Computed values

- orthorhombic CaInAlS4 [Cmcm, #63]: r2SCAN shifted to the HSE06 gap n (E ∥ a, λ = 589 nm) 2.18, refractive index for 589 nm light polarised parallel to the b-axis 2.29, n_c(589 nm) 2.30
- triclinic FrHS2O7 [P-1, #2]: r2SCAN shifted to the HSE06 gap refractive index at 589 nm for light polarized at 35° to a 1.54, index of refraction at 589 nm for light polarized almost perpendicular to the ac-plane 1.55, index of refraction at 589 nm for light polarized 22° from the c-axis 1.58
- triclinic C18H24CuN6O6 [P-1, #2]: r2SCAN+rVV10 shifted to the HSE06 gap RI at 589 nm (vibration direction 36° from b) 1.60, refractive index at 589 nm for light polarized at 44° to a 1.78, index of refraction at 589 nm for light polarized 53° from the c-axis 1.85
- ScAm2TaO6 [P21/c]: r2SCAN shifted to the HSE06 gap refractive index for 589 nm light polarised parallel to the b-axis 3.23, refractive index at 589 nm for light polarized at 56° to a 3.16, index of refraction at 589 nm for light polarized 21° from the c-axis 3.26
- triclinic C34H22N2S6 [P-1, #2]: r2SCAN+rVV10 shifted to the HSE06 gap index of refraction at 589 nm for light polarized 32° from the c-axis 0.79, refractive index at 589 nm for light polarized at 53° to a 1.55, RI at 589 nm (vibration direction 36° from b) 2.50
- AsI3 [R-3]: r2SCAN shifted to the HSE06 gap + SOC n_⊥c (λ = 589 nm) 3.39, n_c(589 nm) 3.13 [experimental value: refractive index 2.59 (D0_5 type, single crystal, in the basal plane), refractive index 2.23 (hexagonal, at 589 nm, along c, approximate)]
- monoclinic Cu2InAlSe2S2 [C2, #5]: r2SCAN shifted to the HSE06 gap refractive index for 589 nm light polarised parallel to the b-axis 2.86, index of refraction at 589 nm for light polarized 33° from the c-axis 2.90, refractive index at 589 nm for light polarized at 12° to a 2.92
- rhombohedral AcPdI [R-3m, #166]: r2SCAN+rVV10 shifted to the HSE06 gap n_⊥c (λ = 589 nm) 2.67, n_c(589 nm) 2.83
- monoclinic Cs2LiPa2Se6 [C2/m, #12]: r2SCAN+rVV10 shifted to the HSE06 gap refractive index for 589 nm light polarised parallel to the b-axis 2.13, refractive index at 589 nm approximately along c* 2.34, refractive index at 589 nm for light polarized at 5° to a 2.57
- HP-Bi2O3: r2SCAN shifted to the HSE06 gap n_⊥c (λ = 589 nm) 2.61, n_c(589 nm) 2.65 [experimental value: Bi2O3 (cubic): refractive index 2.42 (at 589 nm); Bi2O3 (monoclinic, P21/c): refractive index 2.45 (at 589 nm, only one index listed)]
- PtAu2F8 [P21/c]: r2SCAN shifted to the HSE06 gap refractive index at 589 nm for light polarized at 6° to a 1.99, refractive index at 589 nm approximately along c* 2.20, refractive index for 589 nm light polarised parallel to the b-axis 2.22
- C2H4CdIN5 [P21/c]: r2SCAN+rVV10 shifted to the HSE06 gap refractive index for 589 nm light polarised parallel to the b-axis 1.77, refractive index at 589 nm for light polarized at 30° to a 1.81, index of refraction at 589 nm for light polarized 49° from the c-axis 1.89
- Rb3Am(PO4)2 [P-3m1]: r2SCAN shifted to the HSE06 gap n_⊥c (λ = 589 nm) 1.62, n_c(589 nm) 1.61
- monoclinic RaIn2O4 [P21/m, #11]: r2SCAN shifted to the HSE06 gap refractive index for 589 nm light polarised parallel to the b-axis 1.98, refractive index n for 589 nm light polarised normal to (001) 1.99, n (E ∥ a, λ = 589 nm) 2.00
- monoclinic Sn5(BF4)F9 [P21/c, #14]: r2SCAN+rVV10 shifted to the HSE06 gap refractive index for 589 nm light polarised parallel to the b-axis 1.78, refractive index at 589 nm for light polarized at 14° to a 1.78, index of refraction at 589 nm for light polarized 15° from the c-axis 1.79
- BaCdPoO [P63mc]: r2SCAN+rVV10 shifted to the HSE06 gap n_⊥c (λ = 589 nm) 2.93, n_c(589 nm) 2.54
- Nd2O2(CN2) [P-3m1]: r2SCAN shifted to the HSE06 gap n_⊥c (λ = 589 nm) 1.89, n_c(589 nm) 2.22
- orthorhombic Ca2SnTe3 [Immm, #71]: r2SCAN+rVV10 shifted to the HSE06 gap n (E ∥ a, λ = 589 nm) 3.48, refractive index for 589 nm light polarised parallel to the b-axis 2.01, n_c(589 nm) 3.41
- monoclinic ErTmO2Se [P21/m, #11]: r2SCAN shifted to the HSE06 gap index of refraction for 589 nm light polarized perpendicular to the bc-plane 2.21, refractive index for 589 nm light polarised parallel to the b-axis 2.28, n_c(589 nm) 2.38
- monoclinic RbGaAs [C2/m, #12]: r2SCAN+rVV10 shifted to the HSE06 gap index of refraction at 589 nm for light polarized 4° from the c-axis 3.04, refractive index (589 nm, nearly ⊥ bc plane) 3.61, refractive index for 589 nm light polarised parallel to the b-axis 3.79
- monoclinic BiRhO3 [C2/m, #12]: r2SCAN shifted to the HSE06 gap index of refraction at 589 nm for light polarized 45° from the c-axis 2.64, refractive index at 589 nm for light polarized at 33° to a 2.99, refractive index for 589 nm light polarised parallel to the b-axis 3.91
- monoclinic UP2O8I [C2/m, #12]: r2SCAN shifted to the HSE06 gap index of refraction at 589 nm for light polarized 34° from the c-axis 1.80, refractive index for 589 nm light polarised parallel to the b-axis 1.84, refractive index at 589 nm for light polarized at 49° to a 2.12
- Ca2AsP [P3m1]: r2SCAN+rVV10 shifted to the HSE06 gap n_⊥c (λ = 589 nm) 2.77, n_c(589 nm) 5.51
- monoclinic KCmSiSe4 [P21, #4]: r2SCAN+rVV10 shifted to the HSE06 gap refractive index at 589 nm approximately along c* 2.41, refractive index for 589 nm light polarised parallel to the b-axis 2.51, refractive index at 589 nm for light polarized at 4° to a 2.56